DFT results

Calculations on the gas-phase reaction TaF5(thf) → TaF5 + THF (thf: tetrahydrofuran) with a collision-limit estimate on PBE0-D3(BJ) (remark: not checked against measurements) yield an upper bound on log10(k∞/s⁻¹) at 200 °C of 6.1, an upper bound on log10(k∞/s⁻¹) at 300 °C of 8.2 and an upper bound on log10(k∞/s⁻¹) at 400 °C of 9.7.